Simulation summary

At the r²SCAN level, NaCdVO4 (Cmcm) shows a G of 16.2 GPa, an E of 44.9 GPa, a Poisson's ratio of 0.38, a density ρ of 4.37 g/cm3, an inverse volume compressibility of 57.1 GPa and a universal anisotropy index (5G_V/G_R + K_V/K_R − 6) of 22.
At the r²SCAN level, Sc4Rh3Ga (P4/mmm) shows a G of 54.8 GPa, an E of 144 GPa, a Poisson's ratio of 0.31, a density ρ of 6.78 g/cm3, an inverse volume compressibility of 127 GPa and a universal anisotropy index (5G_V/G_R + K_V/K_R − 6) of 0.10.
At the r2SCAN+rVV10 level, K4VP2S9 (Pna21) shows a G of 11.3 GPa, an E of 29.1 GPa, a Poisson's ratio of 0.28, a density ρ of 2.25 g/cm3, an inverse volume compressibility of 22.3 GPa and a universal anisotropy index (5G_V/G_R + K_V/K_R − 6) of 0.75.
At the r²SCAN level, Ti6SiN4 (Cmcm) shows a G of 133 GPa, an E of 333 GPa, a Poisson's ratio of 0.25, a density ρ of 5.05 g/cm3, an inverse volume compressibility of 222 GPa and a universal anisotropy index (5G_V/G_R + K_V/K_R − 6) of 0.29.
At the r²SCAN level, BaSm2Sc2O7 (P42/mnm) shows a G of 78.6 GPa, an E of 200 GPa, a Poisson's ratio of 0.28, a density ρ of 6.32 g/cm3, an inverse volume compressibility of 149 GPa and a universal anisotropy index (5G_V/G_R + K_V/K_R − 6) of 0.03.
According to r²SCAN, CaAgGa2 (Pnma) has a G of 38.8 GPa, an E of 97.4 GPa, a Poisson's ratio of 0.25, a density ρ of 6.03 g/cm3, an inverse volume compressibility of 65.9 GPa and a universal anisotropy index (5G_V/G_R + K_V/K_R − 6) of 0.14.
At the r²SCAN level, CaMn6P4 (P-6m2) shows a G of 64.6 GPa, an E of 145 GPa, a Poisson's ratio of 0.12, a density ρ of 5.09 g/cm3, an inverse volume compressibility of 64.5 GPa and a universal anisotropy index (5G_V/G_R + K_V/K_R − 6) of 0.08.
At the r²SCAN level, Zr3Rh2PdZn3 (P-62m) shows a G of 42.7 GPa, an E of 117 GPa, a Poisson's ratio of 0.37, a density ρ of 8.54 g/cm3, an inverse volume compressibility of 147 GPa and a universal anisotropy index (5G_V/G_R + K_V/K_R − 6) of 0.55.
At the r²SCAN level, RuRhPt2 (R3m) shows a G of 117 GPa, an E of 309 GPa, a Poisson's ratio of 0.32, a density ρ of 17 g/cm3, an inverse volume compressibility of 284 GPa and a universal anisotropy index (5G_V/G_R + K_V/K_R − 6) of 0.57.
At the r2SCAN+rVV10 level, Tl2Hg3Te4 (C2/c) shows a G of 12.6 GPa, an E of 32.3 GPa, a Poisson's ratio of 0.28, a density ρ of 8.72 g/cm3, an inverse volume compressibility of 23.1 GPa and a universal anisotropy index (5G_V/G_R + K_V/K_R − 6) of 1.1.
At the r²SCAN level, Zr2TiC2 (C2/m) shows a G of 120 GPa, an E of 293 GPa, a Poisson's ratio of 0.22, a density ρ of 5.80 g/cm3, an inverse volume compressibility of 173 GPa and a universal anisotropy index (5G_V/G_R + K_V/K_R − 6) of 0.08.
At the r²SCAN level, CrRh2Zn (Fm-3m) shows a G of 88.7 GPa, an E of 232 GPa, a Poisson's ratio of 0.31, a density ρ of 10 g/cm3, an inverse volume compressibility of 200 GPa and a universal anisotropy index (5G_V/G_R + K_V/K_R − 6) of 1.1.
At the r²SCAN level, Y2RuPdC (P4/mmm) shows a G of 52.1 GPa, an E of 137 GPa, a Poisson's ratio of 0.32, a density ρ of 7.05 g/cm3, an inverse volume compressibility of 119 GPa and a universal anisotropy index (5G_V/G_R + K_V/K_R − 6) of 3.0.
According to r²SCAN, VCr2Rh5 (I4/mmm) has a G of 121 GPa, an E of 307 GPa, a Poisson's ratio of 0.26, a density ρ of 10.3 g/cm3, an inverse volume compressibility of 216 GPa and a universal anisotropy index (5G_V/G_R + K_V/K_R − 6) of 0.59.
According to r2SCAN+rVV10, C10H6CoN6NaO8 (P-1) has a G of 12.0 GPa, an E of 31.0 GPa, a Poisson's ratio of 0.30, a density ρ of 2.12 g/cm3, an inverse volume compressibility of 22.1 GPa and a universal anisotropy index (5G_V/G_R + K_V/K_R − 6) of 4.6.
At the r2SCAN+rVV10 level, In3Ga2Bi2 (C2/m) shows a G of 6.3 GPa, an E of 18.0 GPa, a Poisson's ratio of 0.42, a density ρ of 7.79 g/cm3, an inverse volume compressibility of 35.5 GPa and a universal anisotropy index (5G_V/G_R + K_V/K_R − 6) of 3.3.
At the r²SCAN level, Sr2NiCu3Si2 (P3m1) shows a G of 37.1 GPa, an E of 95.4 GPa, a Poisson's ratio of 0.29, a density ρ of 5.20 g/cm3, an inverse volume compressibility of 70.9 GPa and a universal anisotropy index (5G_V/G_R + K_V/K_R − 6) of 2.9.
At the r2SCAN+rVV10 level, C8H8ClCuN2 (P-1) shows a G of 4.0 GPa, an E of 10.9 GPa, a Poisson's ratio of 0.37, a density ρ of 1.82 g/cm3, an inverse volume compressibility of 12.5 GPa and a universal anisotropy index (5G_V/G_R + K_V/K_R − 6) of 11.
According to r²SCAN, Y4FeAu (C2/c) has a G of 13.5 GPa, an E of 37.0 GPa, a Poisson's ratio of 0.37, a density ρ of 6.34 g/cm3, an inverse volume compressibility of 45.8 GPa and a universal anisotropy index (5G_V/G_R + K_V/K_R − 6) of 8.8.
According to r2SCAN+U, Ba2MnTeO6 (Fm-3m) has a G of 69.6 GPa, an E of 177 GPa, a Poisson's ratio of 0.27, a density ρ of 6.59 g/cm3, an inverse volume compressibility of 128 GPa and a universal anisotropy index (5G_V/G_R + K_V/K_R − 6) of 0.25.
According to r²SCAN, Ca4Ag3In (R-3m) has a G of 21.9 GPa, an E of 55.6 GPa, a Poisson's ratio of 0.27, a density ρ of 4.81 g/cm3, an inverse volume compressibility of 40.4 GPa and a universal anisotropy index (5G_V/G_R + K_V/K_R − 6) of 0.34.
According to r²SCAN, SrTi2N3 (Immm) has a G of 106 GPa, an E of 265 GPa, a Poisson's ratio of 0.25, a density ρ of 4.98 g/cm3, an inverse volume compressibility of 176 GPa and a universal anisotropy index (5G_V/G_R + K_V/K_R − 6) of 0.55.
At the r²SCAN level, Y2Pt3CuGe4 (P-4m2) shows a G of 33.8 GPa, an E of 93.7 GPa, a Poisson's ratio of 0.39, a density ρ of 10.2 g/cm3, an inverse volume compressibility of 136 GPa and a universal anisotropy index (5G_V/G_R + K_V/K_R − 6) of 0.71.
According to r2SCAN+U, Mn2(HPO3)F2 (Pnma) has a G of 33.1 GPa, an E of 84.9 GPa, a Poisson's ratio of 0.28, a density ρ of 3.53 g/cm3, an inverse volume compressibility of 62.6 GPa and a universal anisotropy index (5G_V/G_R + K_V/K_R − 6) of 0.35.